According to WC, palladium at the iridium position in IrNbTa2 [Fm-3m] (x_Pd = 25%) has a DOS within ~0.4 eV of E_F of 0.664 states/eV per atom. According to PBE+D3, a sheet of InOCl [Pmmn] (2 layers) (remark: doubtful) has a directionally averaged hole effective mass (harmonic mean) of 1.293 m_e.